First-principles data

## HfZrSbAs (P-3m1), neutral Hf-on-Sb antisite, 32-atom cell
SOGGA11 results
density of states within about 0.4 eV of the Fermi energy: 0.509 states/eV per atom

## Mg3Ir2PtIn3 (P-62m), neutral Mg monovacancy (V_Mg), 27-atom host supercell, chemical potentials taken from the elemental phases
r²SCAN results
energy of formation: 1.58 eV

## Mg4Sn3Ge3O16 (P3m1), neutral Mg monovacancy (V_Mg) (site 2 of 4), 26-atom host supercell, chemical potentials taken from the elemental phases
MACE-MPA-0 (machine-learned potential) results
energy of formation: 9.19 eV

## CaZnAsCl, Se substituting for Cl (Se_Cl) in a sheet, substitution level 1/8
r²SCAN results
remark: doubtful: the moment doesn't fit the electron count, so bands are partly filled on this k-mesh
theoretical max. energy gap near EF: 1.225 eV
theoretical HOMO-LUMO energy gap ΔEHL: 0.000 eV